Simulation summary

## trigonal Ga₃AlPSb₃ (space group P3m1)
PBEsol results
density of states within about 0.2 eV of the Fermi level: 0.030 states/eV per atom
shear modulus (Hill average): 33.10 GPa
Young's modulus (Hill average): 83.53 GPa
elastic constant C11: 106.9 GPa
elastic constant C12: 39.37 GPa
elastic constant C13: 27.12 GPa

## orthorhombic intermetallic Nb₄Ni (space group Fmmm), (010) facet, 4.3 Å film
r²SCAN results
density of states within about 0.2 eV of the Fermi level: 1.178 states/eV per atom

## tetragonal barium tungsten iron phosphide (BaWFeP₂) (space group I4̄m2), (100) facet, 5.8 Å film
r²SCAN results
density of states within about 0.2 eV of the Fermi level: 0.456 states/eV per atom
spin polarisation near the Fermi level: -0.41 %
largest spin moment on one atom: 2.634 μB

## PtPdTe3Se (space group P3m1)
r²SCAN results
density of states within about 0.2 eV of the Fermi level: 0.469 states/eV per atom

## monoclinic hafnium platinum silicide (HfPtSi) (space group P2₁/m), (010) facet, 3.9 Å film
r²SCAN results
density of states within about 0.2 eV of the Fermi level: 0.418 states/eV per atom

## tetragonal intermetallic Ru₄AuAl₅ (space group P4/mmm), (110) facet, 6.4 Å film
PBEsol results
density of states within about 0.2 eV of the Fermi level: 0.803 states/eV per atom

## hexagonal intermetallic MgGa (space group P6̄m2)
HSE12 results
density of states within about 0.2 eV of the Fermi level: 0.312 states/eV per atom
mean Fermi velocity: 13.81 10⁵ m/s

## tetragonal intermetallic Ru₄FeIr₄ (space group I4/mmm), (101) facet, 6.8 Å film
r²SCAN results
density of states within about 0.2 eV of the Fermi level: 1.124 states/eV per atom
spin polarisation near the Fermi level: 3.69 %
largest spin moment on one atom: 3.216 μB

## trigonal intermetallic CoPdNi₄ (space group P3m1), (112̄0) facet, 3.8 Å film
PBEsol results
density of states within about 0.2 eV of the Fermi level: 1.582 states/eV per atom
spin polarisation near the Fermi level: -78.49 %
largest spin moment on one atom: 1.992 μB

## cubic yttrium nickel boride (Y₂Ni₆B) (space group Fm3̄m), (111) facet, 4.5 Å film
HSE06 results
density of states within about 0.2 eV of the Fermi level: 0.346 states/eV per atom

## tetragonal titanium molybdenum antimonide (Ti₂MoSb) (space group P4/mmm), (110) facet, 9.6 Å film
HISS results
density of states within about 0.2 eV of the Fermi level: 0.420 states/eV per atom

## intermetallic Au₅Zn₂Ga₂, (001)-oriented slab, about 10 Å thick (on the ordered crystal's own axes), with Cu for the outermost Au
r²SCAN results
density of states within about 0.2 eV of the Fermi level: 0.258 states/eV per atom

## rhombohedral Y₂TeS (space group R3m), (112̄0) facet, 7.9 Å film
WC results
density of states within about 0.2 eV of the Fermi level: 0.719 states/eV per atom

## tetragonal cadmium tin telluride (CdSn₄Te₅) (space group I4/m), (100) facet, 4.9 Å film
HSE06 results
density of states within about 0.2 eV of the Fermi level: 0.248 states/eV per atom

## tetragonal intermetallic MgAuZn₂ (space group I4̄m2), (100) facet, 12.2 Å film
r2SCAN+SOC results
density of states within about 0.2 eV of the Fermi level: 0.265 states/eV per atom

## hexagonal intermetallic La₃NiSn (space group P6₃/mmc), (101̄0) facet, 19.2 Å film
HISS results
density of states within about 0.2 eV of the Fermi level: 0.743 states/eV per atom

## tetragonal intermetallic Ta₅Mo (space group P4/mmm)
r2SCAN+SOC results
density of states within about 0.2 eV of the Fermi level: 1.114 states/eV per atom

## cubic lithium calcium germanide (Li₂CaGe) (space group Fm3̄m), (110) facet, 9.3 Å film
r2SCAN+D3(BJ)-ATM results
density of states within about 0.2 eV of the Fermi level: 0.039 states/eV per atom

## TiPd8 (space group I4/mmm)
PBEsol results
density of states within about 0.2 eV of the Fermi level: 0.973 states/eV per atom

## Hf4Rh3Zn (space group I4/mmm)
r²SCAN results
density of states within about 0.2 eV of the Fermi level: 0.575 states/eV per atom

## monoclinic intermetallic Ba₂Ca₃Ag₂ (space group C2/m), (110) facet, 8.4 Å film
r²SCAN results
density of states within about 0.2 eV of the Fermi level: 0.964 states/eV per atom

## TaNb4Mn5 (space group P4/mmm), (110) surface, 8.6 Å film
HSE06 results
density of states within about 0.2 eV of the Fermi level: 0.583 states/eV per atom
spin polarisation near the Fermi level: -18.87 %
largest spin moment on one atom: 3.618 μB

## cubic manganese germanide (Mn₃Ge) (space group Pm3̄m), (311) facet, 6.5 Å film
r²SCAN results
density of states within about 0.2 eV of the Fermi level: 0.717 states/eV per atom
spin polarisation near the Fermi level: -25.44 %
largest spin moment on one atom: 4.226 μB

## orthorhombic scandium hafnium germanide (ScHfGe₄) (space group Amm2), (010) facet, 7.6 Å film
r²SCAN results
density of states within about 0.2 eV of the Fermi level: 0.627 states/eV per atom